{"compound": "C11H10O3", "space_group": "P2_1, no. 4", "system": "H vacancy (V_{H}), site 2a at 0.08 0.06 0.48, in equilibrium with the phases into which the crystal would decompose", "method": "r2SCAN+rVV10 with HSE06 band edges", "remark": "further charges may be stable", "formation energy with Fermi level in mid gap [eV]": 1.79}
{"compound": "Si2(CN2)N2", "space_group": "Aea2, no. 41", "system": "Fe at an interstitial site (Fe_{i})", "method": "r2SCAN with HSE06 band edges", "transition level above valence band (-1/-2) [eV]": 4.45, "transition level below conduction band (-1/-2) [eV]": 1.32, "transition level above valence band (-2/-3) [eV]": 5.43, "transition level below conduction band (-2/-3) [eV]": 0.35}
{"compound": "ilmenite-type CaSnO3", "system": "Sn-on-Ca antisite (Sn_{Ca})", "method": "r2SCAN with HSE06 band edges", "remark": "further charges may be stable", "transition level above valence band (+2/0) [eV]": 3.39, "transition level below conduction band (+2/0) [eV]": 1.40}
{"compound": "LaSi(100) slab", "space_group": "Cmcm, no. 63", "system": "outermost layer LaSi, subsurface LaSi", "method": "r²SCAN", "tensile surface stress averaged over directions [N/m]": 0.6}